Crystal; Space group; Case; Method; Remark; Result
SiH3N(CH3)2 adsorbed on Si-terminated MnP-type RhSi(011) (axes b < a < c) precovered with 10.1 F per nm²; -; slab cell with a surface area of 1.58 nm²; RPBE//rev-vdW-DF2; "the same calculation in rev-vdW-DF2 missed its lab check on clean surfaces; the surface itself rearranges; the layer rearranges into a lower form than its reference; it may split as it lands; the layer has a lower arrangement that the search missed; may include a further rebuilding of the surface"; chemisorption or physisorption energy (negative if bound) 0.01 eV
InGaZnO4 in the amorphous phase; -; "O atom (bonded to 3 In and 1 Zn; 3.48 Å from the defect) at interstitial H (charge +1; as a hydroxyl; nearest metals Zn at 2.6 Å, In at 2.6 Å, Ga at 2.6 Å, In at 2.7 Å and Zn at 2.8 Å)"; HSE06 on r2SCAN geometries; "such values missed their lab check; a learned potential made the glass; includes a lasting rearrangement of the glass"; ¹⁷O quadrupolar coupling constant C_Q 4.94 MHz
adsorbate-free Ru(0001); -; "band of the C-C stretch of CH3 bonded to C (mixed with the rock of CH3 bonded to C; the higher in wavenumber of 2 such; one mode per cell) at the reacting site after the step AlMe2(OiPr) → AlMe(OiPr)* + Me*, 1.0 nm² per periodic cell"; r2SCAN+rVV10; "such values missed their lab check in r2SCAN+rVV10; the product may have lower forms"; "ω_harm 1144 1/cm; harmonic frequency of the deuterated isotopologue (D replacing H) 907 1/cm"
rock-salt GaN co-doped with 6.25 at.% Zn and 2.08 at.% W (cation basis); -; relaxed lattice parameters and positions (zero stress), one Ga44Zn3WN48 SQS, no configurational averaging; r2SCAN; the same calculation in HSE06 missed its lab check; calculated band-gap energy (counting any defect levels) 1.11 eV
orthorhombic Pbcn Hf0.5Zr0.5O2; -; coherent with the (101) plane of the polar phase at +3% biaxial strain, in its own most stable orientation, one SQS supercell (Hf16Zr16O64); r2SCAN+rVV10; not checked against measurements; "pseudocubic lattice parameter, shortest axis 4.959 Å; intermediate pseudocubic lattice parameter 5.191 Å; max(apc, bpc, cpc) 5.672 Å"
polar orthorhombic HfO2; Pca21; F_O–Y_Hf pair, charge -1, spin 1/2, on the O site with 3 Hf at a mean 2.10 Å, about C1 symmetry, nucleus: Hf with 7 O at 2.04 to 2.27 Å, 5.75 Å from the atom with the most spin; DD-PBE0 on HSE06 geometries; "this charge is never the stable one; the electron may be partly the host's own"; spin-up minus spin-down electron count in the atom's Voronoi cell 0.004 electrons
β-Si3N4; P63/m; Hf_Si–Vac_N pair, charge 0, spin 1/2, on the N site with 3 Si at a mean 1.73 Å, about Cs symmetry, nucleus: N with 3 Si at 1.73 to 1.74 Å, 5.29 Å from the atom with the most spin, mean of 2 alike; DD-PBE0 on HSE06 geometries; -; "a_iso(¹⁴N) 1.57 MHz; ¹⁴N anisotropic hyperfine constant b (A∥ = a + 2b) 0.17 MHz; quadrupolar coupling constant CQ for nitrogen-14 -2.38 MHz; spin-up minus spin-down electron count in the atom's Voronoi cell 0.003 electrons"
SiH3OC(CH3)(CHC(CH3)(O)) adsorbed on Ni/Si-terminated NiSi(010) (axes b < a < c); -; -; rev-vdW-DF2; a lower, chelated state may have been missed; "d_min(C–Ni), adsorbate C to surface Ni 2.07 Å; d_min(C–Si), adsorbate C to surface Si 1.95 Å; d_min(O–Si), adsorbate O to surface Si 1.67 Å; d_min(Si–Ni), adsorbate Si to surface Ni 2.31 Å; shortest silicon-silicon bond from adsorbate to surface 2.80 Å; d_min(H–Ni), adsorbate H to surface Ni 1.59 Å"
β-Ga2O3; -; Au_Ga defect, charge +1, spin 1/2, on the Ga site with 6 O at a mean 2.00 Å, about C1 symmetry, nucleus: Ga with 6 O at 1.91 to 2.19 Å, 3.17 Å from the atom with the most spin; PBEsol on HSE06 geometries; the isotropic part lacks core polarization; "isotropic hyperfine parameter a(⁶⁹Ga) -20.7 MHz; ⁶⁹Ga anisotropic hyperfine parameter b (A∥ = a + 2b) 0.34 MHz"
isolated Os adatom on the bare TaC(100) surface; -; -; RPBE; the same calculation in r2SCAN+rVV10 missed its lab check on barriers; hopping barrier along the easiest diffusion direction 0.409 eV
gas-phase dissociative ionization e⁻ + Ru(vtms)(CO)3 → Ru(vtms)(CO)2⁺ + CO + 2 e⁻; -; vtms: vinyltrimethylsilane; B2GP-PLYP-D3(BJ)//ωB97X-D3(BJ); not checked against measurements; thermochemical threshold Eth(0 K) 8.47 eV
gas-phase ion-pair formation e⁻ + FeCpMe(CO)2 → FeCp(CO)2⁺ + CH3⁻ + e⁻; -; -; r2SCAN-D4//ωB97X-D3(BJ); not checked against measurements; thermochemical threshold Eth(0 K) 9.28 eV
Ta2N; P-31m; solute V atoms, chemical-potential range limited by precipitation of the pure elements or by vacancies forming spontaneously, without other compounds as competing phases; optB86b-vdW on r2SCAN geometries; not checked against measurements; "equilibrium activation energy for diffusion by the interstitial mechanism, relative to its most stable site (Ta-rich limit) 6.80 eV; equilibrium activation energy for diffusion by the interstitial mechanism, relative to its most stable site (N-rich limit) 8.35 eV"
Pt(111)/wz-Al0.67Sc0.33N(0001)/Pt(111) heterostructure under short-circuit conditions; -; 8 cation planes thick, ordered alloy with zigzag chains of the rarer cation, fcc Pt strained to fit the film, abrupt single-domain model, with Hf in place of all the outermost cations at its top interface; TASK on r2SCAN+rVV10 geometries; "not checked against measurements; such voltages were far off in lab checks, mostly with the wrong sign"; top-minus-bottom electron barrier asymmetry at D = 0, expressed as a voltage -0.01 V
O vacancy with 2 N in place of 2 O beside it near the interface of amorphous HfO2 on monolayer WS2; -; 1.1 Å from interface 1 on the amorphous HfO2 side; r2SCAN+rVV10; "one site in one model; a metastable level in HSE06; involves a charge at which two N have bonded as N2 or its anion; includes a wider rearrangement of the stack; the same calculation in HSE06 missed its lab check"; energy separation from the monolayer WS2 VBM up to the (+2/+1) transition level 1.18 eV
Re; P63/mmc; freestanding nanowire (growth direction [2-1-10], diameter 0.74 nm), 8 atoms/cell; PBEsol on rescaled r2SCAN geometries; "this method missed its lab check on elements' work functions; partly reconstructed from the ideal cut"; electron work function 4.72 eV
α-Al2O3; R-3c; Ga_Al–Zr_Al pair, charge 0, spin 1/2, about C1 symmetry, nucleus: Zr with 6 O at 2.00 to 2.19 Å, part of the defect and with the most spin; r2SCAN on HSE06 geometries; "hardly checked against measurements for such a metal; this charge is never the stable one; much of the isotropic part may be the PAW potential's error; the isotropic part is numerically unsure by about 3 MHz; the orbital term is left out, and may be large; the isotropic part lacks core polarization; in a test radical the isotropic part was over 25% off the all-electron value"; ⁹¹Zr Fermi contact term A_iso 136 MHz
gas-phase insertion pathway from WOF4 + SiF2 to WO(SiF3)F3; -; -; transition-state theory with Eckart tunneling on ωB97M-V//ωB97X-D3(BJ); "this method missed its lab check on rates; overstated, as the saddle lies below the reactants; may be far slower at low pressure"; "base-10 logarithm of the high-pressure-limit probability of reaction per collision at 100 °C -5.2; base-10 logarithm of the high-pressure-limit probability of reaction per collision at 200 °C -5.1; base-10 logarithm of the high-pressure-limit probability of reaction per collision at 300 °C -5.1; base-10 logarithm of the high-pressure-limit probability of reaction per collision at 400 °C -5.0"
hydrogen interstitial defect in amorphous In-Sn-Zn oxide of metal composition In:Sn:Zn = 4:1:1; -; model 5 (150 atoms/cell); HISS + transition-state theory with r2SCAN prefactors; "a learned potential made the glass; the activation energy is too high, to judge by measurements on In-Ga-Zn oxides"; "common logarithm of the defect's diffusion coefficient in cm² s⁻¹, charge state +1, 100 °C -18.8; common logarithm of the defect's diffusion coefficient in cm² s⁻¹, charge state +1, 200 °C -15.0; common logarithm of the defect's diffusion coefficient in cm² s⁻¹, charge state +1, 300 °C -12.6; common logarithm of the defect's diffusion coefficient in cm² s⁻¹, charge state +1, 400 °C -10.9"
α-cristobalite SiO2(101) with 4.9 single silanols per nm²; -; "band of the Si-O stretch of OH bonded to Si (mixed with the motion of the slab's own bonds; 2 modes per cell) at the reacting site after the step Hf-O-H* + SiCl4 → Hf-O-SiCl3* + HCl (earlier: HfCl4 binds at O-H and loses Cl as HCl, then H2O replaces the grafted group's Cl with OH, releasing HCl (three times)), 1.6 nm² cell"; r2SCAN+rVV10; the product may have lower forms; share of the assigned vibration in the band 73 %
clean In0.5Ga0.5As(110) surface after uptake of 5.5 Cl atoms/nm²; -; reaction Cl(g) → Cl(surface), 1.46 nm² slab cell; HSE06//r2SCAN+rVV10; "r2SCAN+rVV10 missed its lab check on metals; a rebuilt layer, which a real surface needn't reach; the alloy is an ordered stand-in"; average reaction energy from zero to this coverage -3.03 eV
amorphous oxide of In and Ga in the atomic ratio 1:2; -; "O atom (bonded to 3 Ga; 3.98 Å from the defect) at interstitial H (charge -1; as a hydroxyl; nearest metals Ga at 2.5 Å, Ga at 2.5 Å, Ga at 2.5 Å, Ga at 2.6 Å and In at 2.8 Å)"; r2SCAN; "not checked against measurements; a learned potential made the glass; metals trap two of the electrons, and in HSE06 such forms are almost never as stable as charge +1; includes a lasting rearrangement of the glass; without the cell's charged background, about 0.2 eV higher per unit of positive charge; with the core hole its sign may differ"; "initial-state O 1s core-level binding energy shift relative to the O average in the defect-free film -0.12 eV; initial-state O 1s core-level binding energy shift relative to the same atom in the defect-free structure 0.15 eV"
one adsorbed Hf atom on an Cu(110) substrate; -; -; r2SCAN+rVV10; "the adatom is metastable, as it's lower once it enters or rearranges the surface; the adatom is partly embedded, or the surface buckles under it"; "adatom–Cu bond length (shortest) at the most stable site 2.53 Å; Δz from the clean surface's topmost atom, at the most stable binding site 0.90 Å; Bader charge at the most stable site 1.33 e; abs(ms) of the adatom from Hirshfeld partitioning, lowest-energy adsorption site 0.00 μB"
hydrogen interstitial defect in amorphous In-Ga-Sn oxide of metal composition In:Ga:Sn = 4:1:1; -; -; DD-PBE0; "a learned potential made the glass; not checked against measurements; some of its traps are shallow in r2SCAN, and may ionise in a larger cell"; std. dev. across sites of the relative energy of OH with two neighboring trapped electrons vs. the hydride (charge -1) 0.48 eV